* In2SnMoO8 in Cmmm, neutral In vacancy, 24-atom cell: DFT (r2SCAN) total spin magnetic moment of the cell 3 μ_B, largest on-site spin moment 0.636 μ_B
* Ti2CF2, point defect Va_{C}⁰ in a sheet, 45-atom simulation cell, with respect to the elemental phases: r2SCAN+D3(BJ)-ATM defect formation energy 3.36 eV
* TaLiNa2S4 in No. 111, point defect Va_{Li}⁰, 32-atom simulation cell, with respect to the elemental phases: DFT (LDA) (remark: doubtful: it includes the strain energy of another functional's geometry) defect formation energy 3.95 eV
* Fe2Pt6Ni in Fmmm: DFT (PBEsol) calculated band gap 0.00 eV
* Al5NiHf in No. 123, point defect H_{i}⁰, 28-atom supercell: hybrid DFT (HSE06) density of states within about 0.4 eV of the Fermi energy 0.261 states/eV per atom
* YSc4CuS8 in R3m, Br substituting for S (next to 1 Cu and 3 Sc), 1 in 16: DFT (PBEsol) substitution energy E_sub 0.24 eV
* ordered Ta2W0.5Mo0.5 in No. 123: PBEsol+DMFT largest local d moment surviving at long times in the paramagnet 0.091 μ_B, highest instantaneous on-site magnetic moment of the d electrons 1.711 μ_B, m*/m_band 1.020
* SnGa3Pt4Sr2 in No. 115: r2SCAN+D3(BJ) density of states within about 0.4 eV of the Fermi energy 0.440 states/eV per atom
* Hf3Mn2S8 in No. 12: DFT (r2SCAN) electron effective mass 0.67 m0
* InPt2Ba2 in No. 15, (010) facet, 9.3 Å thin film: hybrid DFT (HSE06) work function φ 2.63 eV
* SrCa2Zn2Si2 in R-3m, neutral Sr-on-Ca antisite, 28-atom cell, from the pure elements: DFT (PBEsol) defect formation energy 0.02 eV
* PtSn2Se6 in No. 148, freestanding sheet, 2-layer stack: HSEsol ionization potential (IP) 6.55 eV